1T-platinum disulfide, lithium on the platinum site, on 1 of 9 sublattice sites by HSE06+D3(BJ) -> theoretical gap between the highest occupied and lowest unoccupied levels 0.000 eV
trigonal PbSn2S3 (P-3m1), silver on the lead site, on 1 of 4 sublattice sites by mBEEF -> theoretical gap between the highest occupied and lowest unoccupied levels 0.000 eV
β-OsP4 (P-1), S substituting for P (site 4 of 6), 1 in 36 by revM06 -> theoretical gap between the highest occupied and lowest unoccupied levels 2.490 eV, net spin magnetization integrated over the cell 1 Bohr magnetons, maximum local spin moment 0.263 Bohr magnetons
beta-vanadium(V) oxide, selenium on the vanadium site (4-fold site), on 1 of 8 sublattice sites by GW (G0W0@r2SCAN) -> theoretical gap between the highest occupied and lowest unoccupied levels 1.267 eV
rutile magnesium fluoride (P42/mnm), oxygen on the fluorine site, O doping level: 3.12% by DFT (PBEsol) -> theoretical gap between the highest occupied and lowest unoccupied levels 1.255 eV
NiF2 (Cmmm), Cu substituting for Ni, 1 in 8 by hybrid DFT (HSE06) -> theoretical gap between the highest occupied and lowest unoccupied levels 3.901 eV, net spin magnetization integrated over the cell 1 Bohr magnetons, maximum local spin moment 1.784 Bohr magnetons
chalcopyrite AgAlS2 (I-42d), Sn substituting for Ag, 1 in 8 by DD-r2SCANH -> theoretical gap between the highest occupied and lowest unoccupied levels 0.000 eV
orthorhombic Hg3Zn3S4Se2 (Pmm2) by DFT (PBEsol) -> theoretical gap between the highest occupied and lowest unoccupied levels 0.023 eV
2H-tungsten ditelluride, selenium on the tungsten site, Se doping level: 12.5% by OFR2 -> theoretical gap between the highest occupied and lowest unoccupied levels 0.000 eV
monoclinic Sb4Te2Se (C2/m), neutral tellurium vacancy defect (site 1 of 2), 42 atoms/cell by r2SCAN+D3(BJ) -> theoretical gap between the highest occupied and lowest unoccupied levels 0.000 eV
triclinic Sn5Ge2Si5 (P1), gallium on the tin site (site 1 of 5), on 1 of 10 sublattice sites by hybrid DFT (HSE06) -> theoretical gap between the highest occupied and lowest unoccupied levels 0.000 eV
orthorhombic Ga6P3As2Sb (Pmm2), neutral phosphorus vacancy defect (site 3 of 3), 24 atoms/cell by DFT (LDA) -> theoretical gap between the highest occupied and lowest unoccupied levels 0.000 eV
trigonal Sn3GeSi2 (P3m1), phosphorus on the tin site (site 5 of 6), on 1 of 18 sublattice sites by DFT (PBEsol) -> theoretical gap between the highest occupied and lowest unoccupied levels 0.000 eV
Ga8P3As5 (P2), neutral P vacancy (site 2 of 2), 32-atom cell by DFT (PBEsol) -> theoretical gap between the highest occupied and lowest unoccupied levels 0.000 eV
cubic ZrRh3B (Pm-3m), copper on the rhodium site, on 1 of 24 sublattice sites by DFT (r2SCAN) -> theoretical gap between the highest occupied and lowest unoccupied levels 0.000 eV
hexagonal BaMo6Te6 (P-6) by mTASK -> theoretical gap between the highest occupied and lowest unoccupied levels 0.000 eV
orthorhombic Cd5ZnTe6 (I222) by DFT (PBEsol) -> theoretical gap between the highest occupied and lowest unoccupied levels 0.127 eV
monoclinic Sn5Se4 (P21/c), neutral selenium vacancy defect (site 1 of 2), 36 atoms/cell by hybrid DFT (HSE06) -> theoretical gap between the highest occupied and lowest unoccupied levels 0.000 eV
trigonal InAl5As3Sb3 (P3m1), neutral aluminum-on-antimony antisite (site 3 of 3), 36 atoms/cell by hybrid DFT (HSE06) (remark: doubtful: the moment doesn't fit the electron count, so bands are partly filled on this k-mesh) -> theoretical gap between the highest occupied and lowest unoccupied levels 0.000 eV, net spin magnetization integrated over the cell 1 Bohr magnetons, maximum local spin moment 0.072 Bohr magnetons
GaAl2P2Sb (I-4m2), Zn substituting for Al, 1 in 10 by DD-r2SCANH -> theoretical gap between the highest occupied and lowest unoccupied levels 0.000 eV
triclinic RbBr2Cl (P-1), selenium on the bromine site (4-fold site), on 1 of 12 sublattice sites by LC-ωPBE -> theoretical gap between the highest occupied and lowest unoccupied levels 7.335 eV, net spin magnetization integrated over the cell 1 Bohr magnetons, maximum local spin moment 0.479 Bohr magnetons
monoclinic Pb6SnSe4Te3 (Cm), neutral selenium vacancy defect (site 2 of 4), 42 atoms/cell by AM05 -> theoretical gap between the highest occupied and lowest unoccupied levels 0.259 eV
trigonal Pb2SnSe2Te (P3m1), neutral selenium-on-tellurium antisite, 24 atoms/cell by DFT (PBEsol) -> theoretical gap between the highest occupied and lowest unoccupied levels 0.122 eV
fergusonite-type calcium molybdate, scandium on the molybdenum site, on 1 of 4 sublattice sites by HISS -> theoretical gap between the highest occupied and lowest unoccupied levels 0.692 eV, net spin magnetization integrated over the cell 3 Bohr magnetons, maximum local spin moment 0.847 Bohr magnetons